Simulation summary

According to DFT (PBE), Zn3SeTe2 (Cmc21) (+3% biaxial strain in the (001) plane) has an average volume per atom of 28.5 Å3/atom.
According to DFT (PBE), hexagonal Li3P (P63/mmc) (-0.5% biaxial strain in the (11-20) plane) has a lowest zone-center optical phonon frequency (negative if imaginary) of 126.6 cm⁻¹.
According to SevenNet-l3i5 (machine-learned potential), tin zirconium germanide (Sn$_{4}$ZrGe$_{3}$) (No. 156) (remark: without LO-TO splitting) has a top zone-centre optical mode of 239 cm⁻¹.
According to optB86b-vdW, tetragonal InGaAl2N4 (No. 82) (uniaxially strained by +2.4% along [100]) has an energy difference ΔE with respect to the unstrained lattice of 3.291 meV/atom and a σ$_{uniaxial}$ (tensile > 0) of 3.869 GPa.
According to PBE+D3(BJ), InB5N6 (R32) (remark: doubtful) has an orientationally averaged effective hole mass (harmonic average) of 0.750 m_e.
According to DFT (PBE), yttrium manganese gallium germanide (Y$_{2}$Mn$_{12}$GaGe$_{11}$) (No. 183) has an average volume per atom of 14.6 Å3/atom.
According to DFT (PBE), MnPtNi$_{6}$ intermetallic (No. 225) has a magnetic moment per atom of 0.91 μ_B/atom.
At the DFT (PBE) level, tetragonal perovskite KNbO$_{3}$ (-0.8% isotropic strain within the (001) plane) (remark: doubtful) shows a strain component in the direction normal to (001) of 1.973 %.
At the DFT (PBEsol) level, GeSi$_{2}$ (No. 8) (-2% uniaxial strain parallel to [100]) (remark: doubtful: the gap is so narrow that the bands may be crossed or inverted) shows a calculated lowest direct bandgap of 0.323 eV.
At the PET-OMat-S (machine-learned potential) level, vanadium molybdenum nitride (V$_{2}$MoN$_{3}$) (No. 71) shows an average volume per atom of 9.3 Å3/atom.
According to MACE-MPA-0+D3(BJ) (machine-learned potential), Cu2InGaO4 (P-3m1) (+2.4% biaxial strain in the (0001) plane, other dimensions held) has an energy difference ΔE with respect to the unstrained lattice of 11.55 meV/atom and an average of the two in-plane principal stresses (tension taken as positive) of 5.864 GPa.
At the DFT (PBE) level, cadmium zinc selenide (CdZnSe$_{2}$) (No. 156) (remark: without LO-TO splitting) shows a top zone-centre optical mode of 195 cm⁻¹.
According to DFT (PBEsol), FePdAs$_{2}$Se$_{2}$ (No. 4) (under an applied pressure of 5 GPa) (remark: doubtful) has an orientationally averaged effective hole mass (harmonic average) of 0.832 m_e.
According to PW91, a two-dimensional crystal of titanium chloride (TiCl$_{3}$) has a magnetic moment per atom of 0.25 μ_B/atom.
At the PET-OMAD-S (machine-learned potential) level, scandium indium gallium nitride (ScIn$_{2}$GaN$_{4}$) (No. 8) (under an applied pressure of 7.5 GPa) shows an average volume per atom of 13.4 Å3/atom.
According to SCAN, YAlN2 (R-3m) (on the lattice of YScN2) has a CBM effective mass of 0.38 m_e.